According to DFT-r2SCAN, Al2ZnW (I-4m2) (pressurized to 15 GPa) has a volumetric change of -7.606 %.

At the DFT-r2SCAN level, K2HgSnSe4 (I-42m) (at 1 GPa) shows a volumetric change of -3.967 %.

According to DFT-r2SCAN, TiHfGe2O8 (I-4) (pressurized to 4 GPa) has a volumetric change of -1.709 %.

According to DFT-HSE06, Zn4CdS3Te2 (R3m) (pressurized to 2 GPa) has a volumetric change of -3.191 %.